Calculated properties

| Crystal | Space group | System | Method | Remark | Result | experiment |
|---|---|---|---|---|---|---|
| tetragonal FePtAl₂ | P4/mmm, tetragonal | - | PBEsol+SOC | - | density of states within about 0.2 eV of the Fermi energy 0.255 states/eV per atom | - |
| hexagonal Hf₃In | P6₃/mmc, hexagonal | - | r2SCAN meta-GGA | - | density of states within about 0.2 eV of the Fermi energy 0.716 states/eV per atom | - |
| tetragonal Mn₂B | I4/mcm, tetragonal | under biaxial strain of -1.5% in the (001) plane | r2SCAN+rVV10 | - | density of states within about 0.2 eV of the Fermi energy 0.835 states/eV per atom | - |
| orthorhombic MgRuCuZn | Pmmm, orthorhombic | under biaxial strain of +1.2% in the (001) plane | DFT (PBEsol) | - | density of states within about 0.2 eV of the Fermi energy 0.453 states/eV per atom; Fermi-surface average of vF 4.145 10⁵ m/s; strain energy 2.758 meV per atom; direction-averaged in-plane stress σip (positive for tension) 2.902 GPa | - |
| monoclinic Ca₂La₂Pd₂CuAg | Cm, monoclinic | at 0.5 GPa | r2SCAN meta-GGA | - | density of states within about 0.2 eV of the Fermi energy 0.665 states/eV per atom | - |
| Ta3Mn2Ag | P4/mmm | - | SG4 | - | density of states within about 0.2 eV of the Fermi energy 0.689 states/eV per atom | - |
| GeTl2S4 | C2/m | - | vdW-DF-cx | - | density of states within about 0.2 eV of the Fermi energy 0.192 states/eV per atom | - |
| tetragonal Ca₂LaInSi | I4mm, tetragonal | under biaxial strain of -0.5% in the (001) plane | DFT (PBEsol) | - | density of states within about 0.2 eV of the Fermi energy 1.009 states/eV per atom; strain energy 0.373 meV per atom; direction-averaged in-plane stress σip (positive for tension) -0.395 GPa | - |
| tetragonal Co₃Cd₂ | P4/mmm, tetragonal | - | DFT (PBEsol) | - | density of states within about 0.2 eV of the Fermi energy 1.621 states/eV per atom; near-EF spin polarization -79.46 %; maximum spin magnetic moment on a single atom 1.799 Bohr magnetons | - |
| bcc Fe | Im-3m | -0.8% uniaxial strain along [111] | MVS | - | density of states within about 0.2 eV of the Fermi energy 0.617 states/eV per atom; Fermi-surface average of vF 5.051 10⁵ m/s; near-EF spin polarization -62.93 %; maximum spin magnetic moment on a single atom 2.671 Bohr magnetons | unstrained Fe (Im-3m): ordered moment = 2.18 μB (for Fe, spin moment, 3d plus 4s, neutron diffraction) |
| Sn2Se | P63/mmc | - | HSE06 hybrid DFT | doubtful | density of states within about 0.2 eV of the Fermi energy 0.413 states/eV per atom | - |
| tetragonal Co₂Pt₂PdNi | P4mm, tetragonal | under biaxial strain of +0.75% in the (001) plane | DFT-LDA | - | density of states within about 0.2 eV of the Fermi energy 1.205 states/eV per atom; near-EF spin polarization -54.54 %; maximum spin magnetic moment on a single atom 1.863 Bohr magnetons | - |
| cubic Mg₂Sc₆O | Fm-3m, cubic | under biaxial strain of -1.5% in the (110) plane | HSE06 hybrid DFT | - | density of states within about 0.2 eV of the Fermi energy 0.692 states/eV per atom; strain energy 4.521 meV per atom; direction-averaged in-plane stress σip (positive for tension) -2.404 GPa | - |
| trigonal B₄P₂BiSb | P3m1, trigonal | - | r2SCAN meta-GGA | - | density of states within about 0.2 eV of the Fermi energy 0.080 states/eV per atom | - |
| tetragonal Ti₄CoPd | P4/mmm, tetragonal | - | r2SCAN meta-GGA | - | density of states within about 0.2 eV of the Fermi energy 0.667 states/eV per atom; near-EF spin polarization 6.57 %; maximum spin magnetic moment on a single atom 1.223 Bohr magnetons | - |
| tetragonal Ti₃AuIn₂ | P4/mmm, tetragonal | under biaxial strain of -3% in the (001) plane | DFT-LDA | - | density of states within about 0.2 eV of the Fermi energy 1.027 states/eV per atom | - |
| tetragonal ScPt₆Ga | P4/mmm, tetragonal | - | DFT (PBEsol) | - | density of states within about 0.2 eV of the Fermi energy 0.639 states/eV per atom; Hill-averaged shear modulus GH 88.96 GPa; modulus of elasticity (Hill average) 237.3 GPa; stiffness matrix element C11 321.3 GPa; stiffness matrix element C12 194.0 GPa; stiffness matrix element C13 195.7 GPa | - |
| monoclinic CoPdAu₂Sn₄ | C2/m, monoclinic | - | r2SCAN meta-GGA | - | density of states within about 0.2 eV of the Fermi energy 0.476 states/eV per atom | - |
| tetragonal Cd₂SnMg₂Se₅ | I4mm, tetragonal | - | r2SCAN meta-GGA | - | density of states within about 0.2 eV of the Fermi energy 0.087 states/eV per atom | - |
| tetragonal Ni₃Pt₄Cu | P4/mmm, tetragonal | uniaxial strain ε = +2% along [001] | DFT-LDA | - | density of states within about 0.2 eV of the Fermi energy 1.507 states/eV per atom; near-EF spin polarization -30.35 %; maximum spin magnetic moment on a single atom 0.588 Bohr magnetons; MAE (positive for easy axis) 0.228 meV per atom; MAE per unit volume (positive for easy-axis anisotropy) 2.883 MJ/m³; orbital contribution to the magnetic moment of the most magnetic element 0.001 Bohr magnetons | - |
| high-temperature cubic Ni₃Sn | - | at 16 GPa | v2-sregTM | - | density of states within about 0.2 eV of the Fermi energy 0.632 states/eV per atom; Fermi-surface average of vF 5.065 10⁵ m/s | - |
| rhombohedral Ge₃Si₃C₄ | R3m, rhombohedral | at 1 GPa | rev-vdW-DF2 | - | density of states within about 0.2 eV of the Fermi energy 0.216 states/eV per atom | - |
| cubic Sc₂RuCu | Fm-3m, cubic | - | r2SCAN meta-GGA | - | density of states within about 0.2 eV of the Fermi energy 0.533 states/eV per atom; Fermi-surface average of vF 5.689 10⁵ m/s | - |
| KHg4Bi3 | P4/mmm | - | r2SCAN+D3(BJ) | - | density of states within about 0.2 eV of the Fermi energy 0.357 states/eV per atom | - |